MACE-MPA-0 (machine-learned potential) gives orthorhombic MnFe4Pt3 (Pmm2, #25) (remark: not the ground state) a B_0 of 173 GPa.
DFT-PBEsol gives hexagonal YPd2Al (P6_3/mmc, #194) (+2% (0001) biaxial strain, out-of-plane dimension fixed) a N(E) within ~0.2 eV of E_F of 0.566 states/eV per atom, a total energy per atom referenced to zero strain of 12.16 meV/atom and a mean biaxial stress (tension positive) of 5.125 GPa.
DFT-PBEsol gives Nb6MoCo5 (Immm) a cell volume per atom of 14.4 A^3/atom.
DFT-r2SCAN gives ZnSnAsP (I212121) (+2.4% uniaxial strain along [100]) a hole effective mass m_h* harmonically averaged over directions of 0.120 m_e, a total energy per atom referenced to zero strain of 2.930 meV/atom and a uniaxial stress (tension positive) of 1.706 GPa.